Relaxed structures from a DFT study of these cases, among others:
- the reaction 1/2 S2(g) → S(surface) on initially bare Cu(100), after adsorbing 1.0 S per nm²
- the reaction S(g) → S(surface) on initially bare Cu(100), after adsorbing 1.0 S per nm²
- the reaction H2S(g) → S(surface) + H2(g) on initially bare Cu(100), after adsorbing 1.0 S per nm²
- the removal of one surface atom as Cu(g) on initially bare Cu(100), after adsorbing 1.0 S per nm²
- the removal of one surface atom as Cu(g) on bare Cu(100)
- the reaction 1/2 S2(g) → S(surface) on initially bare Cu(100), after adsorbing 3.9 S per nm²
- the reaction S(g) → S(surface) on initially bare Cu(100), after adsorbing 3.9 S per nm²
- the reaction H2S(g) → S(surface) + H2(g) on initially bare Cu(100), after adsorbing 3.9 S per nm²

They can include metastable forms and reference structures, such as a clean host or a free molecule. Learned potentials proposed many of the starting structures, and made any amorphous part.

The surface at one coverage (Cu80S), relaxed in r2SCAN+rVV10 with the first 32 atoms held:
81
Lattice="10.07 0 0 0 10.07 0 0 0 27" pbc="T T F"
Cu 1.259 1.259 2
Cu 3.776 1.259 2
Cu 6.294 1.259 2
Cu 8.811 1.259 2
Cu 1.259 3.776 2
Cu 3.776 3.776 2
Cu 6.294 3.776 2
Cu 8.811 3.776 2
Cu 1.259 6.294 2
Cu 3.776 6.294 2
Cu 6.294 6.294 2
Cu 8.811 6.294 2
Cu 1.259 8.811 2
Cu 3.776 8.811 2
Cu 6.294 8.811 2
Cu 8.811 8.811 2
Cu 0 0 3.78
Cu 2.518 0 3.78
Cu 5.035 0 3.78
Cu 7.552 0 3.78
Cu 0 2.518 3.78
Cu 2.518 2.518 3.78
Cu 5.035 2.518 3.78
Cu 7.552 2.518 3.78
Cu 0 5.035 3.78
Cu 2.518 5.035 3.78
Cu 5.035 5.035 3.78
Cu 7.552 5.035 3.78
Cu 0 7.552 3.78
Cu 2.518 7.552 3.78
Cu 5.035 7.552 3.78
Cu 7.552 7.552 3.78
Cu 1.26 1.259 5.562
Cu 3.776 1.258 5.566
Cu 6.294 1.258 5.566
Cu 8.811 1.259 5.562
Cu 1.262 3.773 5.565
Cu 3.776 3.775 5.562
Cu 6.294 3.775 5.562
Cu 8.808 3.773 5.565
Cu 1.262 6.297 5.565
Cu 3.776 6.294 5.562
Cu 6.294 6.294 5.562
Cu 8.808 6.297 5.565
Cu 1.26 8.81 5.562
Cu 3.776 8.811 5.566
Cu 6.294 8.811 5.566
Cu 8.811 8.81 5.562
Cu 0 0 7.334
Cu 5.035 0 7.335
Cu 0 2.526 7.34
Cu 2.508 5.035 7.34
Cu 5.035 5.035 7.334
Cu 7.562 5.035 7.34
Cu 0 7.543 7.34
Cu 2.53 0 7.358
Cu 7.54 -0.001 7.358
Cu 2.535 2.5 7.366
Cu 5.035 2.505 7.358
Cu 7.536 2.5 7.366
Cu 0 5.035 7.354
Cu 2.535 7.569 7.366
Cu 5.035 7.565 7.358
Cu 7.536 7.569 7.366
Cu 1.239 1.259 9.063
Cu 8.831 1.259 9.063
Cu 1.263 3.772 9.075
Cu 3.776 3.796 9.063
Cu 6.295 3.795 9.063
Cu 8.807 3.772 9.075
Cu 1.263 6.298 9.075
Cu 3.776 6.274 9.063
Cu 6.295 6.273 9.063
Cu 8.807 6.298 9.075
Cu 1.239 8.81 9.063
Cu 8.831 8.81 9.063
Cu 3.74 1.295 9.166
Cu 6.331 1.295 9.166
Cu 3.74 8.774 9.166
Cu 6.331 8.774 9.166
S 5.035 0 10.49

The surface at one coverage (Cu80S4), relaxed in r2SCAN+rVV10 with the first 32 atoms held:
84
Lattice="10.07 0 0 0 10.07 0 0 0 27" pbc="T T F"
Cu 1.259 1.259 2
Cu 3.776 1.259 2
Cu 6.294 1.259 2
Cu 8.811 1.259 2
Cu 1.259 3.776 2
Cu 3.776 3.776 2
Cu 6.294 3.776 2
Cu 8.811 3.776 2
Cu 1.259 6.294 2
Cu 3.776 6.294 2
Cu 6.294 6.294 2
Cu 8.811 6.294 2
Cu 1.259 8.811 2
Cu 3.776 8.811 2
Cu 6.294 8.811 2
Cu 8.811 8.811 2
Cu 0 0 3.78
Cu 2.518 0 3.78
Cu 5.035 0 3.78
Cu 7.552 0 3.78
Cu 0 2.518 3.78
Cu 2.518 2.518 3.78
Cu 5.035 2.518 3.78
Cu 7.552 2.518 3.78
Cu 0 5.035 3.78
Cu 2.518 5.035 3.78
Cu 5.035 5.035 3.78
Cu 7.552 5.035 3.78
Cu 0 7.552 3.78
Cu 2.518 7.552 3.78
Cu 5.035 7.552 3.78
Cu 7.552 7.552 3.78
Cu 1.254 1.263 5.562
Cu 3.781 1.263 5.562
Cu 6.289 1.263 5.562
Cu 8.816 1.263 5.562
Cu 1.254 3.772 5.562
Cu 3.781 3.772 5.562
Cu 6.289 3.772 5.562
Cu 8.816 3.772 5.562
Cu 1.254 6.298 5.562
Cu 3.781 6.298 5.562
Cu 6.289 6.298 5.562
Cu 8.816 6.298 5.562
Cu 1.254 8.807 5.562
Cu 3.781 8.807 5.562
Cu 6.289 8.807 5.562
Cu 8.816 8.807 5.562
Cu 0 0 7.339
Cu 2.518 0 7.3
Cu 5.035 0 7.339
Cu 7.553 0 7.3
Cu 2.518 2.518 7.339
Cu 7.553 2.517 7.339
Cu 0 5.035 7.339
Cu 2.518 5.035 7.3
Cu 5.035 5.035 7.339
Cu 7.553 5.035 7.3
Cu 2.518 7.552 7.339
Cu 7.553 7.552 7.339
Cu 0 2.517 7.401
Cu 5.035 2.517 7.401
Cu 0 7.552 7.401
Cu 5.035 7.552 7.401
Cu 1.241 1.276 9.126
Cu 3.794 1.276 9.126
Cu 6.276 1.276 9.126
Cu 8.829 1.276 9.126
Cu 1.241 3.759 9.126
Cu 3.794 3.759 9.126
Cu 6.276 3.759 9.126
Cu 8.829 3.759 9.126
Cu 1.241 6.311 9.126
Cu 3.794 6.311 9.126
Cu 6.276 6.311 9.126
Cu 8.829 6.311 9.126
Cu 1.241 8.794 9.126
Cu 3.794 8.794 9.126
Cu 6.276 8.794 9.126
Cu 8.829 8.794 9.126
S 2.518 0 10.475
S 7.553 0 10.475
S 2.517 5.035 10.475
S 7.552 5.035 10.475

The surface at one coverage (Cu80S8), relaxed in r2SCAN+rVV10 with the first 32 atoms held:
88
Lattice="10.07 0 0 0 10.07 0 0 0 27" pbc="T T F"
Cu 1.259 1.259 2
Cu 3.776 1.259 2
Cu 6.294 1.259 2
Cu 8.811 1.259 2
Cu 1.259 3.776 2
Cu 3.776 3.776 2
Cu 6.294 3.776 2
Cu 8.811 3.776 2
Cu 1.259 6.294 2
Cu 3.776 6.294 2
Cu 6.294 6.294 2
Cu 8.811 6.294 2
Cu 1.259 8.811 2
Cu 3.776 8.811 2
Cu 6.294 8.811 2
Cu 8.811 8.811 2
Cu 0 0 3.78
Cu 2.518 0 3.78
Cu 5.035 0 3.78
Cu 7.552 0 3.78
Cu 0 2.518 3.78
Cu 2.518 2.518 3.78
Cu 5.035 2.518 3.78
Cu 7.552 2.518 3.78
Cu 0 5.035 3.78
Cu 2.518 5.035 3.78
Cu 5.035 5.035 3.78
Cu 7.552 5.035 3.78
Cu 0 7.552 3.78
Cu 2.518 7.552 3.78
Cu 5.035 7.552 3.78
Cu 7.552 7.552 3.78
Cu 1.259 1.259 5.563
Cu 3.776 1.259 5.563
Cu 6.294 1.259 5.563
Cu 8.811 1.259 5.563
Cu 1.259 3.776 5.563
Cu 3.776 3.776 5.563
Cu 6.294 3.776 5.563
Cu 8.811 3.776 5.563
Cu 1.259 6.294 5.563
Cu 3.776 6.294 5.563
Cu 6.294 6.294 5.563
Cu 8.811 6.294 5.563
Cu 1.259 8.811 5.563
Cu 3.776 8.811 5.563
Cu 6.294 8.811 5.563
Cu 8.811 8.811 5.563
Cu 0 0 7.325
Cu 5.035 0 7.325
Cu 2.518 2.518 7.325
Cu 7.553 2.517 7.325
Cu 0 5.035 7.325
Cu 5.035 5.035 7.325
Cu 2.518 7.552 7.325
Cu 7.552 7.552 7.325
Cu 2.518 0 7.35
Cu 7.553 0 7.35
Cu 0 2.517 7.35
Cu 5.035 2.518 7.35
Cu 2.518 5.035 7.35
Cu 7.552 5.035 7.35
Cu 0 7.552 7.35
Cu 5.035 7.552 7.35
Cu 1.259 1.259 9.152
Cu 3.776 1.259 9.152
Cu 6.294 1.259 9.152
Cu 8.812 1.259 9.152
Cu 1.259 3.776 9.152
Cu 3.776 3.776 9.152
Cu 6.294 3.776 9.152
Cu 8.811 3.776 9.152
Cu 1.259 6.294 9.152
Cu 3.776 6.294 9.152
Cu 6.294 6.294 9.152
Cu 8.811 6.294 9.152
Cu 1.259 8.811 9.152
Cu 3.776 8.811 9.152
Cu 6.294 8.811 9.152
Cu 8.811 8.811 9.152
S 2.518 0 10.52
S 7.553 0 10.521
S 0 2.518 10.52
S 5.035 2.517 10.521
S 2.518 5.035 10.521
S 7.553 5.035 10.521
S 0 7.552 10.52
S 5.035 7.553 10.52

The surface at one coverage (Cu80S12), relaxed in r2SCAN+rVV10 with the first 32 atoms held:
92
Lattice="10.07 0 0 0 10.07 0 0 0 27" pbc="T T F"
Cu 1.259 1.259 2
Cu 3.776 1.259 2
Cu 6.294 1.259 2
Cu 8.811 1.259 2
Cu 1.259 3.776 2
Cu 3.776 3.776 2
Cu 6.294 3.776 2
Cu 8.811 3.776 2
Cu 1.259 6.294 2
Cu 3.776 6.294 2
Cu 6.294 6.294 2
Cu 8.811 6.294 2
Cu 1.259 8.811 2
Cu 3.776 8.811 2
Cu 6.294 8.811 2
Cu 8.811 8.811 2
Cu 0 0 3.78
Cu 2.518 0 3.78
Cu 5.035 0 3.78
Cu 7.552 0 3.78
Cu 0 2.518 3.78
Cu 2.518 2.518 3.78
Cu 5.035 2.518 3.78
Cu 7.552 2.518 3.78
Cu 0 5.035 3.78
Cu 2.518 5.035 3.78
Cu 5.035 5.035 3.78
Cu 7.552 5.035 3.78
Cu 0 7.552 3.78
Cu 2.518 7.552 3.78
Cu 5.035 7.552 3.78
Cu 7.552 7.552 3.78
Cu 8.833 6.292 5.548
Cu 1.237 8.814 5.548
Cu 1.248 1.259 5.556
Cu 3.777 1.275 5.598
Cu 6.255 1.271 5.574
Cu 8.815 1.265 5.552
Cu 1.255 3.771 5.552
Cu 3.815 3.763 5.576
Cu 6.292 3.76 5.599
Cu 8.821 3.777 5.556
Cu 1.27 6.291 5.563
Cu 3.777 6.279 5.599
Cu 6.302 6.281 5.552
Cu 3.768 8.823 5.552
Cu 6.294 8.825 5.598
Cu 8.801 8.815 5.563
Cu 2.509 0.052 7.347
Cu 2.546 2.496 7.3
Cu 7.522 2.541 7.299
Cu 7.561 4.984 7.349
Cu 2.529 7.527 7.347
Cu 5.036 7.552 7.327
Cu 7.542 7.579 7.346
Cu 4.994 0.007 7.37
Cu 10.007 0.048 7.361
Cu 0 2.518 7.444
Cu 0.062 4.988 7.361
Cu 2.559 5.05 7.367
Cu 5.076 5.024 7.374
Cu 0.001 7.553 7.358
Cu 7.511 10.056 7.365
Cu 5.034 2.514 7.605
S 8.845 6.199 8.763
S 1.226 8.909 8.763
S 8.586 1.354 8.856
S 1.481 3.682 8.856
Cu 3.907 6.329 9.091
Cu 6.164 8.78 9.09
Cu 6.489 6.325 9.297
Cu 3.584 8.786 9.295
S 4.769 0.648 9.55
S 5.303 4.398 9.559
Cu 3.116 2.219 9.705
Cu 6.951 2.821 9.703
Cu 6.755 0.258 10.919
Cu 3.322 4.786 10.925
Cu 8.68 6.378 10.985
S 3.176 7.145 11.043
S 6.899 7.97 11.043
Cu 1.394 8.736 10.986
Cu 1.236 6.286 11.48
Cu 8.839 8.827 11.479
Cu 1.459 1.342 11.875
S 7.031 2.245 11.921
S 3.044 2.798 11.923
Cu 8.617 3.7 11.871
Cu 8.924 1.175 12.118
Cu 1.15 3.868 12.117
S 9.707 5.375 12.66
S 0.367 9.738 12.662

The surface at one coverage (Cu80S16), relaxed in r2SCAN+rVV10 with the first 32 atoms held:
96
Lattice="10.07 0 0 0 10.07 0 0 0 27" pbc="T T F"
Cu 1.259 1.259 2
Cu 3.776 1.259 2
Cu 6.294 1.259 2
Cu 8.811 1.259 2
Cu 1.259 3.776 2
Cu 3.776 3.776 2
Cu 6.294 3.776 2
Cu 8.811 3.776 2
Cu 1.259 6.294 2
Cu 3.776 6.294 2
Cu 6.294 6.294 2
Cu 8.811 6.294 2
Cu 1.259 8.811 2
Cu 3.776 8.811 2
Cu 6.294 8.811 2
Cu 8.811 8.811 2
Cu 0 0 3.78
Cu 2.518 0 3.78
Cu 5.035 0 3.78
Cu 7.552 0 3.78
Cu 0 2.518 3.78
Cu 2.518 2.518 3.78
Cu 5.035 2.518 3.78
Cu 7.552 2.518 3.78
Cu 0 5.035 3.78
Cu 2.518 5.035 3.78
Cu 5.035 5.035 3.78
Cu 7.552 5.035 3.78
Cu 0 7.552 3.78
Cu 2.518 7.552 3.78
Cu 5.035 7.552 3.78
Cu 7.552 7.552 3.78
Cu 6.287 1.252 5.539
Cu 3.77 3.769 5.539
Cu 1.252 6.287 5.539
Cu 8.804 8.804 5.539
Cu 3.766 1.248 5.582
Cu 1.266 1.266 5.572
Cu 8.821 1.269 5.565
Cu 1.249 3.766 5.582
Cu 6.304 3.786 5.565
Cu 8.819 3.783 5.572
Cu 3.787 6.304 5.565
Cu 6.301 6.301 5.572
Cu 8.801 6.283 5.582
Cu 1.269 8.821 5.565
Cu 3.784 8.819 5.572
Cu 6.284 8.801 5.582
Cu 5.018 2.499 7.311
Cu 7.54 2.505 7.345
Cu 2.5 5.017 7.311
Cu 5.023 5.023 7.345
Cu 2.505 7.54 7.345
Cu 10.053 7.534 7.31
Cu 7.535 10.052 7.311
Cu 10.057 10.057 7.345
Cu 2.541 0.023 7.403
Cu 5.05 0.015 7.428
Cu 0.024 2.54 7.404
Cu 2.533 2.532 7.429
Cu 0.015 5.05 7.428
Cu 7.576 5.058 7.403
Cu 5.058 7.576 7.403
Cu 7.568 7.567 7.428
S 8.784 1.231 8.77
S 6.267 3.749 8.77
S 3.749 6.267 8.77
S 1.231 8.784 8.769
S 3.809 1.291 8.901
S 1.292 3.809 8.9
S 8.844 6.326 8.9
S 6.327 8.843 8.899
Cu 10.037 2.48 10.218
Cu 7.519 5 10.218
Cu 5.002 7.517 10.219
Cu 2.482 10.031 10.218
Cu 8.3 0.744 10.894
Cu 5.784 3.263 10.895
Cu 3.266 5.78 10.895
Cu 0.747 8.296 10.894
Cu 4.084 1.563 11.434
Cu 1.566 4.081 11.441
Cu 9.119 6.598 11.446
Cu 6.602 9.115 11.448
S 6.378 1.34 11.953
S 3.861 3.857 11.952
S 1.343 6.375 11.954
S 8.896 8.892 11.954
Cu 0.464 0.459 12.052
Cu 8.016 2.976 12.053
Cu 5.497 5.494 12.053
Cu 2.979 8.013 12.052
S 2.645 0.125 12.413
S 0.127 2.64 12.413
S 7.678 5.157 12.414
S 5.16 7.675 12.414

The surface at one coverage (Cu80S16), relaxed in r2SCAN+rVV10 with the first 32 atoms held:
96
Lattice="10.07 0 0 0 10.07 0 0 0 27" pbc="T T F"
Cu 1.259 1.259 2
Cu 3.776 1.259 2
Cu 6.294 1.259 2
Cu 8.811 1.259 2
Cu 1.259 3.776 2
Cu 3.776 3.776 2
Cu 6.294 3.776 2
Cu 8.811 3.776 2
Cu 1.259 6.294 2
Cu 3.776 6.294 2
Cu 6.294 6.294 2
Cu 8.811 6.294 2
Cu 1.259 8.811 2
Cu 3.776 8.811 2
Cu 6.294 8.811 2
Cu 8.811 8.811 2
Cu 0 0 3.78
Cu 2.518 0 3.78
Cu 5.035 0 3.78
Cu 7.552 0 3.78
Cu 0 2.518 3.78
Cu 2.518 2.518 3.78
Cu 5.035 2.518 3.78
Cu 7.552 2.518 3.78
Cu 0 5.035 3.78
Cu 2.518 5.035 3.78
Cu 5.035 5.035 3.78
Cu 7.552 5.035 3.78
Cu 0 7.552 3.78
Cu 2.518 7.552 3.78
Cu 5.035 7.552 3.78
Cu 7.552 7.552 3.78
Cu 3.783 1.251 5.54
Cu 6.301 3.769 5.539
Cu 8.819 6.287 5.54
Cu 1.266 8.805 5.541
Cu 6.304 1.248 5.583
Cu 1.248 1.269 5.566
Cu 8.804 1.266 5.574
Cu 1.252 3.784 5.574
Cu 3.766 3.787 5.565
Cu 8.822 3.766 5.583
Cu 1.269 6.284 5.584
Cu 3.768 6.302 5.574
Cu 6.283 6.304 5.565
Cu 3.786 8.801 5.584
Cu 6.286 8.819 5.574
Cu 8.801 8.822 5.566
Cu 2.53 2.505 7.347
Cu 5.052 2.499 7.311
Cu 5.048 5.022 7.346
Cu 7.57 5.017 7.312
Cu 0.017 7.535 7.313
Cu 7.565 7.54 7.347
Cu 0.013 10.057 7.348
Cu 2.535 10.053 7.315
Cu 5.019 0.015 7.432
Cu 7.529 0.023 7.407
Cu 7.537 2.533 7.43
Cu 10.047 2.541 7.405
Cu 2.495 5.059 7.409
Cu 10.055 5.051 7.431
Cu 2.502 7.569 7.433
Cu 5.011 7.575 7.408
S 1.284 1.235 8.774
S 3.804 3.749 8.773
S 6.321 6.266 8.773
S 8.837 8.785 8.773
S 6.26 1.293 8.903
S 8.779 3.808 8.902
S 1.225 6.328 8.905
S 3.743 8.845 8.906
Cu 0.032 2.487 10.227
Cu 2.555 5 10.222
Cu 5.072 7.511 10.224
Cu 7.584 10.037 10.223
Cu 1.765 0.752 10.901
Cu 4.287 3.267 10.9
Cu 6.806 5.781 10.899
Cu 9.317 8.304 10.902
Cu 0.949 6.601 11.438
Cu 3.47 9.121 11.431
Cu 5.986 1.567 11.453
Cu 8.502 4.084 11.471
S 1.174 8.896 11.949
S 3.691 1.344 11.951
S 6.208 3.861 11.958
S 8.726 6.379 11.954
Cu 9.607 0.462 12.058
Cu 2.055 2.982 12.056
Cu 4.571 5.501 12.055
Cu 7.086 8.014 12.057
S 7.426 0.124 12.42
S 9.946 2.642 12.425
S 2.389 5.164 12.418
S 4.904 7.682 12.42
